- zirconium mononitride (ZrN) (Fm-3m), Ru solute, rich limits set by the pure elements or spontaneous vacancies, ignoring other compounds: PBEsol on r2SCAN geometries (remark: not checked against measurements) Q_int (equilibrium, Zr-rich, from the most stable site) 5.06 eV, Q_int (equilibrium, N-rich, from the most stable site) 7.18 eV
- loss of F⁻ from WF2Cl4 on gas-phase electron attachment to leave neutral WFCl4: B2GP-PLYP-D3(BJ)//ωB97X-D3(BJ) (remark: not checked against measurements) thermochemical threshold Eth(0 K) 0.65 eV
- α-cristobalite SiO2(101) with single silanols (one OH per surface Si) at 4.9 per nm², reaction O-Hf(C5H5)(NMe2)2* + NH3 → O-Hf(C5H5)(NH2)(NMe2)* + HNMe2 (co-reactant's ligand exchange; following O-H* + HfCp(NMe2)3 → O-Hf(C5H5)(NMe2)2* + HNMe2; the grafted Hf is bonded to one O of the surface), 1.63 nm² cell: transition-state theory on HSE06-D3(BJ)//r2SCAN+rVV10 (remark: r2SCAN+rVV10 missed its lab check on barriers; a higher saddle may lie on the way; a lower path may exist) log10 of the reaction rate per free site in s⁻¹ from the gas at 1 Torr and 100 °C -4.5, log10 of the reaction rate per free site in s⁻¹ from the gas at 1 Torr and 200 °C -3.1, log10 of the reaction rate per free site in s⁻¹ from the gas at 1 Torr and 300 °C -2.2, log10 of the reaction rate per free site in s⁻¹ from the gas at 1 Torr and 400 °C -1.5, log10 k_ads→TS (k in s⁻¹) at 100 °C -2.8, log10 k_ads→TS (k in s⁻¹) at 200 °C 0.4
- low-density a-InGaZnO4 (ρ = 4.75 g/cm³), O atom (bonded to 3 In and 1 Zn; 3.85 Å from the defect) at an O vacancy holding two H (charge 0; as two H on metals; the missing O was bonded to 2 In and 1 Ga; nearest metals Ga at 1.7 Å, In at 2.0 Å, In at 2.4 Å, Ga at 3.3 Å and Zn at 3.8 Å): LAK on r2SCAN geometries (remark: such values missed their lab check; a learned potential made the glass) oxygen-17 quadrupolar coupling C_Q 1.41 MHz
- polar Pca2₁ HfO2 containing Gd on 6.25% of cation sites together with compensating O-site vacancies on 1.56% of O sites, (111) film at +3% biaxial strain, one quasi-random Hf30Gd2O63 cell: r2SCAN+rVV10 theoretical density 9.988 g/cc, effective polar-mode frequency 256 cm^-1
- single Bi adatom on monolayer h-BN, unreacted with the surface: HSE06+D3(BJ)//r2SCAN+rVV10 (remark: the same calculation in r2SCAN+rVV10 missed its lab check) adatom binding energy Eb, free-atom reference (positive = bound) 0.27 eV
- hydroxylated wurtzite ZnO(0001) surface with 5.6 OH per nm² in bridge sites, N atom (in C6H6N; bonded to H and C, and to Zn of the surface) of the adsorbed product of the step OH* + aniline → NHPh* + H2O, coverage 0.92 per nm²: r2SCAN ΔSCF on r2SCAN+rVV10 geometries (remark: the slab has an unscreened polarization field; the slab's own field lowers the top's lines by roughly 0.2 eV against the substrate's; the product may have lower forms) N 1s core-electron binding energy (CEBE) from the adsorbate-free substrate's vacuum level on a scale anchored to one measured line 400.84 eV
- gaseous Al(CH3O)Cl2, 10 Pa in 100 Pa of N2: unimolecular rate theory on r2SCAN-D4//PBE0-D3(BJ) (remark: the same calculation in ωB97M-V missed its lab check on main-group rates) log10(total rate constant/s⁻¹) for single-step unimolecular thermal decomposition at 100 °C -13.6, log10(total rate constant/s⁻¹) for single-step unimolecular thermal decomposition at 200 °C -7.4, log10(total rate constant/s⁻¹) for single-step unimolecular thermal decomposition at 300 °C -3.7, log10(total rate constant/s⁻¹) for single-step unimolecular thermal decomposition at 400 °C -1.2, decomposition temperature at a total one-step unimolecular rate of 0.01 s⁻¹ 365 °C
- gaseous In(SiH3), name: (silyl)indium: binary-encounter-Bethe (BEB) theory on Hartree-Fock orbitals with an ωB97M-V threshold (remark: not checked against measurements) electron-impact TICS at 50 eV 9.57 Å², electron-impact TICS at 70 eV 9.49 Å², electron-impact TICS at 100 eV 8.79 Å², electron-impact TICS at 200 eV 6.66 Å², electron-impact TICS at 500 eV 3.87 Å², electron-impact TICS at 1000 eV 2.36 Å²
- ferroelectric lithium tantalate, interstitial hydrogen: r2SCAN with HSE06 band edges (remark: a lower state may be missing; the host's gap is unsure) (1-/1+) charge transition level above the VBM 4.57 eV, (1-/1+) charge transition level below the CBM 0.86 eV
- Ir deposition on an Ir(111) substrate by thermal ALD with sequential exposures to IrH(CO)4 and then O3, doses: 10 Pa for 2 s then 100 Pa for 10 s, with 5 s purges: a mean-field microkinetic model on r2SCAN+rVV10//rev-vdW-DF2 (worse than guessing on published processes) (remark: this model missed its lab check; the model has no sink for the precursor's carbon, so any that stays limits growth; saturation is unsure, as dense layers rebuild the surface; unlimited, CVD-like growth from an endless supply of gas) net Ir loading per cycle at T = 200 °C 310 atoms/nm², net Ir loading per cycle at T = 300 °C 34000 atoms/nm², net Ir loading per cycle at T = 400 °C 120000 atoms/nm²
- bare TiN(100), tricarbonyl(trimethylenemethane)ruthenium adsorbed on a full inhibitor layer of bis(dimethylamino)dimethylsilane (bound by SiMe2(NMe2)2 → SiC4H12N* + C2H6N*; 1.1 per nm²), 1.78 nm² cell, gas at 10 Pa: transition-state theory on optB88-vdW//r2SCAN+rVV10 (remark: not checked against measurements; its electronic state is in doubt; with estimated vibrations) lg θeq for molecular adsorption at 250 °C, with no reactions considered -5.3
- the gas-phase reaction Al(CH3)3 + SiH3OH → Al(OSiH3)(CH3)2 + CH4, second reactant: a molecular model of a lone silanol, in its smallest model; surface modeled: silica: PBE0-D3(BJ)//ωB97X-D3(BJ) (remark: not checked against measurements) enthalpic barrier at 298 K from infinitely separated reactants along the singlet reaction path -33.3 kJ mol⁻¹
- Hf(NEt2)4 adsorbed on Ru(0001), with a full layer of H in fcc hollows, coverage 0.63 per nm², reacted: HfC16H41N4 (with H from the surface, unbound): r2SCAN+rVV10 (remark: not checked against measurements; other products may be lower) reaction energy for chemisorption from the gas, with reaction at the surface (negative = exothermic) -1.67 eV
- gaseous tetramethoxygermane (Ge(OMe)4), Ge atom (bonded to 4 O), isolated molecule: HSE06 ΔSCF on r2SCAN+rVV10 geometries (remark: a 3p hole stands in for the 3d one) Ge 3d5/2 core ionization energy (vacuum-level reference, calibrated using one measured peak) 37.51 eV, Ge 3d5/2 CLS relative to Ge coordinated to 4 H in an isolated GeH4 molecule 0.66 eV
- V_O filled by two H in amorphous In-Zn-O, In:Zn = 1:3: r2SCAN (remark: a learned potential made the glass; not checked against measurements) std. dev. of ΔEr per H over sites, vacancy filled from H2 gas, charge 0 when empty and 0 when filled, Fermi level at the conduction band minimum 0.24 eV, std. dev. of ΔEr per H over sites, vacancy filled from H2 gas, charge +2 when empty and 0 when filled, Fermi level at the conduction band minimum 0.36 eV
- loss of H⁻ from WH2F2 on gas-phase electron attachment to leave neutral WHF2: r2SCAN-D4//ωB97X-D3(BJ) (remark: not checked against measurements; a ground state's spin is unsure) thermochemical threshold Eth(0 K) 2.33 eV
- the reaction CHCHCHCHCC* → CCHCHCHCC* + H* on Cu(111): rev-vdW-DF2 breaking C-H bond distance at the TS 1.70 Å, absolute value of the transition-state imaginary frequency, frozen slab 891 cm^-1, transition-state net Bader charge of the adsorbate -1.04 e, ZPE correction to Ea,fwd -0.14 eV
- the Σ7 (21-30) twin boundary in WC-type TaN: LAK + Landauer transport (remark: the same calculation in r2SCAN missed its lab check on pure metals' clean boundaries; may include another fault beside the boundary; a lower structure may exist; sensitive to the cell, as the crystal has few channels) RA product 872 fΩ m², electron reflection coefficient R (mean) 96.2 %, Landauer conductance per unit cross-sectional area 0.001103 ×10¹⁵ S/m²
- interstitial H in amorphous In-Ga-Zn oxide (In:Ga:Zn = 5:1:6), 162-atom sample no. 4, Fermi level at the conduction band minimum, against ½H2: HSE06 (remark: a learned potential made the glass; the activation energy is too high, to judge by measurements) formation energy of the most stable site plus percolation barrier for migration, charge +1 0.07 eV
- charge-compensated Y/Ge co-doped polar orthorhombic Hf0.5Zr0.5O2 (Pca2_1) with Y on 12.5% and Ge on 6.25% of cation sites and vacancies on 3.12% of O sites, stress-free, one quasi-random Hf13Zr13Y4Ge2O62 cell: LDA (remark: not checked against measurements) mean electronic dielectric constant 5.09
- ordered Hf0.5Zr0.5O2 (Pc), interstitial silver diffusion, an ordered alloy, path: the lowest for long-range travel along one line, charge +1: HSE06 (remark: a rival form or path lies close; not checked against measurements) activation volume for migration (positive when the barrier increases with pressure) 3.5 Å^3, strain derivative of the migration barrier for biaxial strain in the (001) plane (tensile positive) -131 meV/%, dE_m/dε (uniaxial stress ∥ [100], tensile ε > 0) -95 meV/%
- gaseous RuCl4, name: ruthenium tetrachloride: B2GP-PLYP-D3(BJ)//ωB97X-D3(BJ) (remark: not checked against measurements; a ground state's spin is unsure) vertical ionisation energy (VIE) 9.33 eV, IE_ad 9.34 eV, AEA 3.94 eV
- Σ5 (210)[001] symmetric tilt grain boundary in rock-salt TaC: PBEsol (remark: not checked against measurements) specific grain boundary energy 2.170 J m-2